{"formula": "bare CoSi2(111), ending in a Si-Co-Si trilayer", "case": "surface Co atom (bonded to 7 Si, and to B of the adsorbate; 0.5 Å below the adsorbate-free surface's top heavy atom) beside reacted BCl3 (split into BCl2 (on Co and Si) and Cl (on Co and Si)), coverage 0.91 per nm²", "xc": "PBEsol ΔSCF on r2SCAN+rVV10 geometries", "remark": "its lab check passed, but had no case like this; its calibration, in a metal, may not carry over; other products may be lower", "cobalt 2p3/2 electron binding energy below the Fermi level after calibration against a single experimental peak [eV]": 778.85}